Calculated properties

HSE06+D3(BJ) predicts that C9H8INO2S (P-1) (at 1.5 GPa) has a computed E_gap of 3.50 eV.
HSE gives vacancy-ordered double perovskite cesium hexaiodozirconate (cell parameters taken from Cs2UI6) a computed E_gap of 2.72 eV.